Relaxed structures from a DFT study of gaseous CoCp(NCMe); name: (acetonitrile)(cyclopentadienyl)cobalt

They can include metastable forms and fragments. An ion may have rearranged or come apart. Learned potentials proposed many of the starting structures.

The neutral form of CoCp(NCMe) (7 C, 1 Co, 8 H and 1 N atoms, triplet), relaxed in ωB97X-D3(BJ):
17
pbc="F F F"
Co -0.244 0.307 0.856
C 0.176 0.5 -1.354
C 0.9 1.513 -0.659
C -0.037 2.342 0.014
C -1.352 1.849 -0.275
C -1.215 0.718 -1.125
H 0.608 -0.284 -1.977
H 1.984 1.627 -0.637
H 0.202 3.215 0.622
H -2.292 2.283 0.066
H -2.032 0.116 -1.524
C 0.709 -2.719 0.697
C 0.222 -1.505 1.386
N -0.126 -0.91 2.366
H -0.005 -3.006 -0.088
H 1.674 -2.503 0.216
H 0.826 -3.544 1.415

The cation of CoCp(NCMe) (7 C, 1 Co, 8 H and 1 N atoms, charge +1, quartet), relaxed in ωB97X-D3(BJ):
17
pbc="F F F"
Co -0.133 -0.113 0.737
C -1.052 1.196 2.138
C -0.843 1.956 0.946
C -1.607 1.363 -0.097
C -2.281 0.23 0.437
C -1.944 0.124 1.822
H -0.632 1.414 3.121
H -0.212 2.842 0.854
H -1.652 1.706 -1.132
H -2.947 -0.437 -0.113
H -2.325 -0.622 2.521
C 2.939 -1.792 -2.189
C 1.956 -1.257 -1.257
N 1.182 -0.834 -0.526
H 3.079 -2.865 -1.993
H 2.58 -1.647 -3.218
H 3.893 -1.263 -2.051

The anion of CoCp(NCMe) (7 C, 1 Co, 8 H and 1 N atoms, charge -1, doublet), relaxed in ωB97X-D3(BJ):
17
pbc="F F F"
Co 0.186 0.15 0.32
C 0.422 1.096 -1.611
C 0.89 1.987 -0.603
C -0.201 2.282 0.271
C -1.35 1.585 -0.206
C -0.961 0.832 -1.355
H 1.015 0.677 -2.425
H 1.91 2.362 -0.502
H -0.16 2.926 1.151
H -2.344 1.599 0.246
H -1.611 0.19 -1.951
C 0.252 -3.051 0.978
C 0.407 -1.555 1.006
N 0.93 -0.768 1.811
H -0.816 -3.321 0.93
H 0.728 -3.464 0.073
H 0.703 -3.526 1.868

The neutral form of Co(NCMe) (2 C, 1 Co, 3 H and 1 N atoms, doublet), relaxed in ωB97X-D3(BJ):
7
pbc="F F F"
Co -1.097 1.108 -3.058
C 0.341 -0.344 0.949
C -0.127 0.128 -0.349
N -0.494 0.499 -1.371
H -0.509 -0.478 1.62
H 1.028 0.385 1.38
H 0.857 -1.298 0.829

The cation of Co(NCMe) (2 C, 1 Co, 3 H and 1 N atoms, charge +1, triplet), relaxed in ωB97X-D3(BJ):
7
pbc="F F F"
Co 1.694 2.83 -1.005
C -0.526 -0.878 0.312
C 0.188 0.315 -0.112
N 0.75 1.255 -0.446
H -1.594 -0.66 0.361
H -0.346 -1.68 -0.407
H -0.166 -1.181 1.297

The anion of Co(NCMe) (2 C, 1 Co, 3 H and 1 N atoms, charge -1, triplet), relaxed in ωB97X-D3(BJ):
7
pbc="F F F"
Co 0.295 1.207 -2.123
C -0.341 -0.178 0.736
C 0.345 0.065 -0.577
N 1.266 -0.408 -1.216
H -1.395 -0.404 0.559
H -0.298 0.728 1.345
H 0.128 -1.009 1.277
